Computed values

Q: What does r2SCAN give for InB3O6 [#5]?
A: The largest longitudinal e is 0.79 C/m², the size of hydrostatic d is 10.8 pC/N, the largest longitudinal g is 417 mV m/N, the largest thickness coupling k2 is 8.5 %, the largest shear thickness coupling k2 is 29.3 % and the largest clamped film e31f is 1.38 C/m².